When Sn-alloyed polar Pca2₁ ZrO2 with Sn on 6.25% of cation sites ((001) film at 0% biaxial strain, one quasi-random Zr30Sn2O64 cell) is calculated with r²SCAN+rVV10, the average effective coordination number of Sn is 6.4, the d_mean(Sn), bond length is 2.112 Å, the average effective coordination number of Zr is 6.7, the d_mean(Zr), bond length is 2.146 Å, the average effective coordination number of O is 3.4 and the d_mean(O), bond length is 2.143 Å.